| formula | space group | system | functional | remark | A_iso(⁶⁹Ga) [MHz] | ⁶⁹Ga anisotropic hyperfine parameter b (A∥ = a + 2b) [MHz] |
|---|---|---|---|---|---|---|
| wurtzite GaN | P63mc | As on N's site next to Fe on Ga's site, charge +2, spin 5/2, about Cs symmetry, nucleus: Ga with 4 N at 1.93 to 1.96 Å, 3.27 Å from the atom with the most spin, mean of 4 alike | DD-PBE0 on HSE06 geometries | a state with opposed spins is lower; not HSE06's ground state; the isotropic part lacks core polarization | 8.92 | 1.32 |